Be3HgI4Br4 [Cc] by r²SCAN → ΔEf -0.81 eV per atom
Sn3Ca4S5 [I4/mmm] by r²SCAN+rVV10, for the best-conducting or the mean polarisation (remark: above a zero of ε1 at 0.96 eV that is too damped to count) → lowest plasmon excitation energy (polarization-averaged or polarized along the best-conducting direction) 15.44 eV
Cu7Ba5K7O12 [Cm] by HSE → ΔEf -1.51 eV per atom
Sn2TlKO6 [Fm-3m] by r²SCAN+rVV10 → average volume per atom 13.2 A^3/atom
MoGaO3 [P6_3/mmc], temperature: 300, grain: 20, mass of: Ga, mass: 27.0 by Boltzmann equation in r²SCAN+U, with Ga's mass set to 27 → r2SCAN+U BTE mode-averaged phonon linewidth normalized by frequency at 300 K with mass substitution on one element 0.68 %, κC/(κP + κC) at T = 300 K (phonon BTE, r2SCAN+U, mass substitution on one element) 0.40 %, four-phonon scattering fraction for heat-carrying phonons at 300 K (BTE, r2SCAN+U, one element's mass changed) 7.0 %, mean free path Λ50 at which the normalised cumulative κ_lat reaches 0.5 (r²SCAN+U BTE, one element's mass modified, T = 300 K) 141.2 nm
MgAg2GeTe4 [I-42m], temperature: 300, bands: hse06, carriers: holes, doping: 19 by AMSET without the carriers' screening of phonons (r²SCAN's bands fitted to HSE06's, with spin-orbit coupling) → AMSET-calculated hole mobility μh at 300 K 190 cm2/V·s, μh (AMSET, 300 K, second-best axis) 214 cm2/V·s, relative contribution of polar optical phonons to hole scattering in the pure crystal at 300 K 95 %, hole POP scattering rate at 300 K (undoped crystal) 19.5 per ps, hole mobility at p = 10¹⁹ cm⁻³ and 300 K (AMSET) 87 cm2/V·s, p-type conductivity at p = 10¹⁹ cm⁻³ and 300 K (AMSET) 139 S/cm
Mg2BC [R3m], spin-orbit: if heavy by isotropic Eliashberg theory in r²SCAN → isotropic Eliashberg Tc 4.6 K
BiMg23La6 [Fm-3m] by r²SCAN → net magnetic moment μ 0.00 Bohr magnetons per atom
CaSiN2 [I-42d], gap: G0W0 by r²SCAN with the gap of G0W0@r²SCAN, with independent particles → maximum principal long-wavelength index of refraction 2.03, E0 (Wemple-DiDomenico model) 10.3 eV
MgTm5CaS8 [Immm] by r²SCAN → energy width ΔE of the transparent range above the lowest plasmon resonance 0.00 eV, hyperbolic window width ΔE 0.00 eV, C* (CIE L*C*h) 17, color coordinate L* 35, redness (a*) 17, CIELAB b* -1
AlNb6Ta [R-3m], (02-21) face by r²SCAN → surface energy 2.45 J m⁻²
HgK2Te [Fm-3m] by r²SCAN+rVV10 → net magnetic moment μ 0.00 Bohr magnetons per atom